Computed values

PBEsol run on MgPbZnSe3 (space group P63mc), at 6 GPa finished: mean electron effective mass = 0.48 electron masses
r2SCAN run on ordered Hg₀.₂₅Zn₀.₇₅S (space group P3m1), (0001)-plane biaxial strain: -2% finished: mean electron effective mass = 0.17 electron masses
PBEsol run on ordered AuIn₀.₅Al₀.₅S₀.₅Se₁.₅ (space group P1) finished: mean electron effective mass = 0.28 electron masses
r2SCAN+D3(BJ) run on stibnite Sb₂S₃, uniaxial strain ∥ [001]: +0.75% finished: mean electron effective mass = 0.42 electron masses
BEEF-vdW run on cubic ScPb₂TaO₆ (space group Fm3̄m) finished: mean electron effective mass = 0.29 electron masses
vdW-DF-C09 run on NaAl₂S₃I (space group Cm) (remark: doubtful) finished: mean electron effective mass = 0.39 electron masses
HSE06 run on Pb2Zn3S2Se3 (space group Imm2) finished: mean electron effective mass = 1.27 electron masses
optPBE-vdW run on ordered ZnS₀.₂Te₀.₈ (space group I4̄) finished: mean electron effective mass = 0.08 electron masses
mTASK run on ThOF₂ (space group Pmmn) (remark: doubtful) finished: mean electron effective mass = 3.86 electron masses
rVV10 run on C₄H₇BrINS₂ (space group Cc), uniaxial strain ∥ [100]: -1.5% finished: mean electron effective mass = 7.19 electron masses
optB88-vdW run on Cd4SnSiO8 (space group P2/m), at 1.5 GPa finished: mean electron effective mass = 0.15 electron masses
r2SCAN run on AlB₂N₂P (space group P3m1) (remark: doubtful) finished: mean electron effective mass = 0.64 electron masses
TASK run on C₆H₂Cl₂N₂O (space group P2₁2₁2₁) (remark: doubtful) finished: mean electron effective mass = 5.37 electron masses
HSE06 run on CdP₂ (space group Pna2₁), under biaxial strain of +2% in the (100) plane, other dimensions fixed finished: mean electron effective mass = 0.52 electron masses
PBEsol+D3 run on PF₃ (space group Ama2), (100)-plane biaxial strain: +1.5% finished: mean electron effective mass = 1.76 electron masses
PBEsol run on Mg₂GeO₄ (space group I4/mmm) finished: mean electron effective mass = 0.29 electron masses